Calculated properties

compound  theory  result
Σ13(510) grain boundary in rhodium with one boron atom occupying interstice 3 and another replacing the host atom at the compressed site  LDA (Quantum ESPRESSO, on a learned potential's structure)  segregation energy per defect -1.32 eV
Σ = 3 (111) boundary in elemental copper  r2SCAN (our DFT code, on a learned potential's structure, coarse mesh)  boundary energy 0.0359 J/m²
sulfur dopant replacing silicon at site 3 of plane 1, next to 2 Ti, 1 Ge and 2 Si atoms, at the interface between Si₀.₅Ge₀.₅ and amorphous Ti₀.₅₀(Si,Ge)0.50 (sample 16)  PET-MAD (a learned potential, unrelaxed)  segregation energy from the bulk -1.85 eV
O on Pt/Ag/Pt(111) (ε = +1%)  PET-MAD (a learned potential)  O adsorption energy at 1/4 ML -2.17 eV; O adsorption energy from 1/4 to 1/2 ML -1.28 eV; O adsorption energy from 1/2 to 1 ML 0.0599 eV; upright O vibration at 1/4 ML 431 cm⁻¹